DFT results

The initial uptake of (cyclopentadienyl)tris(dimethylamido)hafnium after the inhibitor butanal (100 Pa; a full layer wherever it stays) on pair of bare Ru(0001) and, as its reference, amorphous SiO2 with 4.1 OH/nm² (10 Pa precursor partial pressure) was studied in transition-state theory on rev-vdW-DF2//r²SCAN+rVV10 (no better than guessing on published processes) (remark: this method missed its lab check on sticking probabilities; first steps on ideal surfaces, not a film's selectivity; one patch of a glass that a learned potential made; the slab has a lower form; this approach missed its lab check on selectivity; uptake on Ru(0001) may be too high), where its log10 of the Ru(0001)/SiO2 uptake rate ratio at 150 °C equals -16.3, its log10 of the Ru(0001)/SiO2 uptake rate ratio at 250 °C equals -15.3 and its log10 of the Ru(0001)/SiO2 uptake rate ratio at 350 °C equals -14.5.